First-principles data

| formula | symmetry | theory | remark | logarithmic derivative of the magnetic moment with respect to volume | bulk modulus −V(∂P/∂V) [GPa] |
|---|---|---|---|---|---|
| MgNiN | No. 123 | r²SCAN | - | 0.56 | 125 |
| TiTa | No. 11 | r²SCAN | - | 20.9 | 145 |
| YCoSi | No. 129 | r²SCAN | - | 2.08 | 95.2 |
| DyScSb | No. 129 | r2SCAN+rVV10 | 4f moments left out | 2.00 | 76.8 |